DFT results

HSE06@PBE gives Sr3Ta2O8 (R-3m) a calculated energy gap of 5.73 eV.
rSCAN predicts that Ba2AgCuTe2F2 (P-4m2) has an electron effective mass of 0.33 mₑ.
PBEsol predicts that Ti6CuGa2 (P-62m) has a ΔE_f of -0.28 eV atom⁻¹.
HSE03 gives Mo4ReS9Te (Cm) (biaxial ε_∥ = -1.6%, (001) plane) a magnetic moment per atom of 0.05 Bohr magnetons per atom.
SevenNet-l3i5 (machine-learned potential) gives ScTiNi (Pnma) (remark: doubtful: it relaxed to a cell whose proportions differ from the given one's by over 8%; without LO-TO splitting) an ω_max(Γ) of 259 cm⁻¹.
r2SCAN gives Ge7Si2C (R3m) (under an applied pressure of 3 GPa) a lattice constant a of 3.789 angstrom, a unit-cell parameter c of 46.72 angstrom, a mass per unit volume of 4.945 g/cc, a mean nearest-neighbour (NN) spacing of 2.274 angstrom, a min. Ge–1NN distance of 1.993 angstrom and a longest Ge–X distance (X = first-shell neighbor) of 2.409 angstrom.
optB88-vdW predicts that S (Cmme) has a calculated lowest direct band-gap energy E_dir of 0.739 eV.
PBEsol gives Ba3ZnSe4 (R-3c) a strong-absorption onset (α = 10 μm⁻¹) of 2.862 eV, a reflectance (589 nm) of 23.88 %, an index of refraction n for 589 nm light of 2.910, a k at 589 nm of 0.054, an index of refraction n for 193 nm light of 1.564 and a k at 193 nm of 2.158.
WC gives Rh7Al (Fm-3m) a ΔE_f of -0.27 eV atom⁻¹.
PBEsol predicts that double perovskite NaLa2TaO6 has a calculated energy gap of 4.02 eV.
PBEsol gives TaZn2 (Fd-3m) an atomic volume of 14.3 Å3/atom.
PBEsol gives AgPdAu2In (P3m1) an atomic volume of 18.9 Å3/atom.
vdW-DF predicts that Ti3Ru (Immm) has a calculated energy gap of 0.00 eV.
r2SCAN predicts that Cd2SnZn2Te5 (Cc) has an atomic volume of 33.5 Å3/atom.
HSE06 predicts that PbTe (P6_3/mmc) (ε_[0001] = +1%, uniaxial) has a ⟨ε_⊥⟩ of -0.368 %.
PBEsol gives CsNa2TaTeSe3 (Cm) an atomic volume of 32.6 Å3/atom.
MN15-L predicts that NaCrHfTe4 (Cm) (moments aligned ferromagnetically) has a magnetic moment per atom of 0.43 Bohr magnetons per atom.
PET-OMat-S (machine-learned potential) gives Fe3GaGe2 (P6/mmm) a compression modulus of 127 GPa.
PET-OMat-S (machine-learned potential) gives V2TiReS8 (Pm) (remark: doubtful: it includes the strain energy of another functional's geometry) a ΔE_f of -0.88 eV atom⁻¹.
rVV10 predicts that n-butane (C4H10) (biaxial ε_∥ = -2.4%, (001) plane) (remark: doubtful: two programs disagree under rVV10) has an electron effective mass of 1.99 mₑ.
rVV10 gives C8H10FNO (P-1) a lowest optical phonon frequency at Γ (imaginary shown as negative) of 72.16 cm⁻¹.
LDA (VWN) predicts that ZrCrSe4 (P2/m) has a density of states within about 0.2 eV of the Fermi energy of 0.443 states/eV per atom, an electron spin polarization in an energy window around E_F of 63.10 % and a largest local magnetic moment (spin contribution) of 2.426 μ_B.
r2SCAN predicts that La3In2Ga (P-3m1) (biaxial ε_∥ = +0.8%, (11-20) plane) has a lattice strain Δd/d_0 of the (11-20) planes of -0.493 %.
r2SCAN gives Ge4SSe2Te (I-4m2) a calculated energy gap of 0.00 eV.
r2SCAN gives HfZr3N4 (C2/m) (-1.5% uniaxial strain along [100]) a longest N–X distance (X = first-shell neighbor) of 2.313 angstrom and a ⟨ε_⊥⟩ of 0.442 %.
MACE-MPA-0 (machine-learned potential) predicts that PtNi2Ga (I-4m2) has a compression modulus of 189 GPa.
PET-OMat-S (machine-learned potential) gives ordered Na0.5Li0.5NbTe2 (P-3m1) a compression modulus of 51 GPa.
LDA predicts that ordered MnGa0.5Al0.5 (P4/mmm) has a density of states within about 0.2 eV of the Fermi energy of 0.853 states/eV per atom, a Fermi-surface average of v_F of 2.244 10⁵ m/s, an electron spin polarization in an energy window around E_F of -54.84 % and a largest local magnetic moment (spin contribution) of 1.991 μ_B.
r2SCAN gives MoReS3Se (P3m1) (under an applied pressure of 6 GPa) an electron spin polarization in an energy window around E_F of 28.49 % and a largest local magnetic moment (spin contribution) of 0.581 μ_B.
LDA gives Pb2SnTiO6 (Fm-3m) (biaxial ε_∥ = +2.25%, (001) plane) a harmonic mean of the directional hole effective masses of 0.471 mₑ.
PBEsol predicts that Nb2MnCu9 (P4/mmm) (remark: not the ground state) has a mass per unit volume of 8.676 g/cc, a mean nearest-neighbour (NN) spacing of 2.595 angstrom, a lattice constant a of 3.683 angstrom, a unit-cell parameter c of 11.47 angstrom and a mean distance between the copper site and the 12 closest atoms of 2.638 angstrom.
PBEsol+DMFT gives TiFe2In (P4/mmm) a max. long-lived d moment (PM state) of 1.151 μ_B, an instantaneous d-shell moment (maximum over sites) of 2.061 μ_B and a quasiparticle mass renormalization of 2.652.